First-principles data

With r²SCAN+rVV10, we obtain for trigonal GeInTe3 in #162 a lattice thermal conductivity along the most conductive direction at 300 K (BTE, r2SCAN) of 2.24 W/mK.
Calculations on monoclinic Mg2Rb2S3 in #12 with DFT (r2SCAN) yield a lattice thermal conductivity along the most conductive direction at 300 K (BTE, r2SCAN) of 2.25 W/mK.
Calculations on orthorhombic AlMgNO in #29 with DFT (r2SCAN) yield a lattice thermal conductivity along the most conductive direction at 300 K (BTE, r2SCAN) of 76.83 W/mK.
With DFT (r2SCAN), we obtain for monoclinic O9Sr3W2 in #15 a lattice thermal conductivity along the most conductive direction at 300 K (BTE, r2SCAN) of 2.04 W/mK.
Calculations on tetragonal BeTe4Zn3 in #121 (temperature: 300) with r²SCAN+rVV10 yield a lattice thermal conductivity along the most conductive direction at 300 K (BTE, r2SCAN) of 16.30 W/mK, a lattice contribution to the thermal conductivity at 300 K (directional average, single isotope per element, r2SCAN + BTE) of 16.64 W/mK, a Γ_4ph/Γ_total of heat-carrying phonons at 300 K (r2SCAN, BTE) of 14.0 %, a phonon mean free path at which the normalized cumulative κ_L reaches 0.5 (BTE with r2SCAN, T = 300 K) of 359.6 nm, a κ_L along a at 300 K (BTE, r2SCAN) of 16.30 W/mK and a b-axis lattice thermal conductivity at 300 K from the Boltzmann transport equation with r2SCAN of 16.30 W/mK.
With r²SCAN+rVV10, we obtain for tetragonal Cd2CuInS4 in #121 a lattice thermal conductivity along the most conductive direction at 300 K (BTE, r2SCAN) of 7.63 W/mK.
With r²SCAN+rVV10, we obtain for chalcopyrite As2GeMg a lattice thermal conductivity along the most conductive direction at 300 K (BTE, r2SCAN) of 15.89 W/mK.
Calculations on trigonal Cd3STe2 in #156 with r²SCAN+rVV10 yield a lattice thermal conductivity along the most conductive direction at 300 K (BTE, r2SCAN) of 3.24 W/mK.
With DFT (r2SCAN), we obtain for Ba3InN in Amm2 (temperature: 300) (remark: without scattering by electrons or spins; metallic, and in good metals electrons carry most of the heat; the lattice part leaves out scattering by electrons, so may be too high) a lattice thermal conductivity along the most conductive direction at 300 K (BTE, r2SCAN) of 1.12 W/mK, a lattice contribution to the thermal conductivity at 300 K (directional average, single isotope per element, r2SCAN + BTE) of 1.00 W/mK, a κ_L along a at 300 K (BTE, r2SCAN) of 1.12 W/mK, a b-axis lattice thermal conductivity at 300 K from the Boltzmann transport equation with r2SCAN of 0.94 W/mK and a c-axis lattice thermal conductivity at 300 K from the Boltzmann transport equation with r2SCAN of 0.92 W/mK.
Calculations on rhombohedral AsGa6 in #166 (temperature: 300) with DFT (r2SCAN) (remark: without scattering by electrons; metallic, and in good metals electrons carry most of the heat; the lattice part leaves out scattering by electrons, so may be too high) yield a lattice thermal conductivity along the most conductive direction at 300 K (BTE, r2SCAN) of 3.13 W/mK, a lattice contribution to the thermal conductivity at 300 K (directional average, single isotope per element, r2SCAN + BTE) of 2.79 W/mK, a κ_L along a at 300 K (BTE, r2SCAN) of 3.13 W/mK, a b-axis lattice thermal conductivity at 300 K from the Boltzmann transport equation with r2SCAN of 3.13 W/mK and a c-axis lattice thermal conductivity at 300 K from the Boltzmann transport equation with r2SCAN of 2.11 W/mK.
Calculations on Cu2ZnSiTe2S2 in P1 (temperature: 300) with DFT (r2SCAN) yield a lattice thermal conductivity along the most conductive direction at 300 K (BTE, r2SCAN) of 6.09 W/mK, a lattice contribution to the thermal conductivity at 300 K (directional average, single isotope per element, r2SCAN + BTE) of 5.92 W/mK, a Γ_4ph/Γ_total of heat-carrying phonons at 300 K (r2SCAN, BTE) of 11.0 %, a phonon mean free path at which the normalized cumulative κ_L reaches 0.5 (BTE with r2SCAN, T = 300 K) of 133.2 nm, a κ_L along a at 300 K (BTE, r2SCAN) of 5.84 W/mK and a b-axis lattice thermal conductivity at 300 K from the Boltzmann transport equation with r2SCAN of 5.73 W/mK.
With r²SCAN+rVV10, we obtain for rhombohedral HfMgN2 in #166 (temperature: 300) a lattice thermal conductivity along the most conductive direction at 300 K (BTE, r2SCAN) of 23.37 W/mK, a lattice contribution to the thermal conductivity at 300 K (directional average, single isotope per element, r2SCAN + BTE) of 20.42 W/mK, a Γ_4ph/Γ_total of heat-carrying phonons at 300 K (r2SCAN, BTE) of 6.0 %, a phonon mean free path at which the normalized cumulative κ_L reaches 0.5 (BTE with r2SCAN, T = 300 K) of 45.9 nm, a κ_L along a at 300 K (BTE, r2SCAN) of 23.37 W/mK and a b-axis lattice thermal conductivity at 300 K from the Boltzmann transport equation with r2SCAN of 23.37 W/mK.
Calculations on Ca2RuH6 in Fm-3m with DFT (r2SCAN) yield a lattice thermal conductivity along the most conductive direction at 300 K (BTE, r2SCAN) of 17.33 W/mK.
With r²SCAN+rVV10, we obtain for rhombohedral La3Se6Y in #148 a lattice thermal conductivity along the most conductive direction at 300 K (BTE, r2SCAN) of 2.31 W/mK.
Calculations on rhombohedral Na2O11Sb4 in #167 with DFT (r2SCAN) yield a lattice thermal conductivity along the most conductive direction at 300 K (BTE, r2SCAN) of 5.00 W/mK.
Calculations on chalcopyrite MgSiP2 in I-42d with DFT (r2SCAN) yield a lattice thermal conductivity along the most conductive direction at 300 K (BTE, r2SCAN) of 26.66 W/mK.